Crystal & Space group & Case & Method & Remark & Result \\
\hline
reaction SiH2Cl2* → SiH2Cl* + Cl* on Si-terminated MnP-type RhSi(011) (axes b < a < c) precovered with 4.4 CH2CHCH2 per nm² & - & cell cross-section 1.58 nm^2 & RPBE//rev-vdW-DF2 & the barrier may be too high, as the path starts above the reactants' lowest state; the layer rearranges into a higher form than its reference, and a lower one may exist & TS energy vs. gas-phase reactant 3.92 eV \\
zinc-blende Si$_{0.5}$Ge$_{0.5}$ & F$\bar{4}$3m & copper interstitial ($\mathrm{Cu_{i}}$), ordered compound, not a random alloy, M$_{tot}$(q = +1) = 0 μB, M$_{tot}$(q = 0) = 1 μB & r2SCAN & such energies were too low in their lab check & vertical PL energy, conduction band electron captured by the defect at q = +1 0.20 eV; vertical absorption energy for exciting an electron from the defect at charge 0 to the conduction band 0.23 eV; vertical emission energy for radiative hole capture at charge state 0 0.55 eV; vertical photoionisation energy for hole release from charge state +1 0.58 eV \\
gas-phase dissociation ZrCl3(hfac)⁺ → ZrCl2(hfac) + Cl⁺ & - & hfac: hexafluoroacetylacetonato & ωB97M-V//ωB97X-D3(BJ) & not checked against measurements & energy change on dissociation at 0 K 6.54 eV \\
the aqueous oxidation of the Ge-Ge bond of Ge(GeH3)3-GeH3 (a cluster model of germanium) by H2O2 with NH3 & - & 3 further explicit waters, etchant at 1 mol/L, its parts already together, one-step oxidation & ωB97M-V/SMD//B3LYP-D4 & this method missed its lab check & ΔG$_{RC}$ relative to isolated reactants (T = 25 °C) 25.8 kJ mol⁻¹; free energy of the product complex with respect to the isolated reactants at 25 °C -313.5 kJ mol⁻¹ \\
non-polar orthorhombic (Pbcn) Hf0.5Zr0.5O2 with S on 1.56% of the anion sites & - & fully relaxed, single Hf$_{16}$Zr$_{16}$O$_{63}$S SQS & r2SCAN+rVV10 & - & mean Hf charge state from Bader partitioning, positive for electron loss 2.73 e; mean Zr charge state from Bader partitioning, positive for electron loss 2.69 e; mean O charge state from Bader partitioning, positive for electron loss -1.36 e; mean S charge state from Bader partitioning, positive for electron loss -1.18 e \\
amorphous indium gallium zinc oxide with an atomic ratio of In:Ga:Zn = 2:1:2 & - & In atom (bonded to 5 O at 2.10 to 2.18 Å), non-defective cell, melt-quench realization 7 & r2SCAN with semicore states & such values missed their lab check, which had only other elements; a learned potential made the glass & ¹¹⁵In C_Q 180 MHz \\
GaAs (space group F-43m) doped with 3.4×10²⁰ cm⁻³ Hg occupying 1.56% of the Ga sublattice & - & neutral dopants in a periodic supercell, undoped r2SCAN lattice parameters, without SOC & LAK on r2SCAN geometries & not checked against measurements & number of free holes per dopant atom 1 \\
Al$_{3}$Ta & I4/mmm & nitrogen–vacancy defect pair ($\mathrm{N_{i}}$–$\mathrm{V_{Ta}}$), D0_22 structure & r2SCAN + defect scattering theory & not checked against measurements; only the initial slope, as a whole at.% may add far less; spin-orbit coupling would change it & orientationally averaged specific residual resistivity (dilute limit) 115 μΩ cm per at.%; dρ_0,a/dc (c → 0) 133 μΩ cm per at.%; specific residual resistivity along the c axis (dilute limit) 79.6 μΩ cm per at.% \\
O$_{2}$ on the Al/Ru-terminated (110) surface of RuAl & - & - & detailed balance with unit sticking on optB88-vdW//rev-vdW-DF2 & the same calculation in rev-vdW-DF2 missed its lab check on binding energies; some starts fell apart, so it may be short-lived & log10(k$_{des}$/s⁻¹) at 200 °C -7.4; log10(k$_{des}$/s⁻¹) at 300 °C -3.3; log10(k$_{des}$/s⁻¹) at 400 °C -0.4 \\
hafnon (HfSiO$_{4}$) & - & silicon–silicon defect pair ($\mathrm{Si_{Hf}}$–$\mathrm{Si_{Hf}}$), charge +3, spin 3/2, about C1 symmetry, nucleus: O with 1 Si at 1.68 Å and 1 Hf at 2.18 Å, 2.82 Å from the atom with the most spin & r2SCAN on HSE06 geometries & - & C$_{Q}$(¹⁷O) -11.8 MHz; Voronoi spin population of the atom 0.734 electrons \\
reaction CO* → C* + O* on Si/Ti-terminated C54-TiSi2(131) (axes a < b < c) & - & - & harmonic transition-state theory on rev-vdW-DF2 & this method missed its lab check on barriers; the surface itself rearranges & log10 of the reverse reaction rate per site in s⁻¹ at unit coverages and 300 °C -4.5 \\
amorphous HfO$_{2}$ with 6.7 F atoms/nm² & - & C atom (bonded to 3 H and Al; C-Al 1.99 Å) of intact adsorbed AlMe3, surface coverage 0.84 nm⁻² & HSE06 ΔSCF on r2SCAN+rVV10 geometries & not checked against measurements; one small patch, and a learned potential made the glass; the surface is metastable, as it has a lower form & C 1s binding energy shift relative to C bonded to 3 H and Al in gas-phase trimethylaluminum -0.69 eV \\